Simulation summary

Cl-transfer step from adsorbed SiHCl to the Ru(0001) surface, SiHCl* → SiH* + Cl* by RPBE//rev-vdW-DF2 (remark: the barrier may be far too high, as the path may not begin at the reactant's lowest pose) -> energy barrier for the surface reaction from the adsorbed initial state 0.54 eV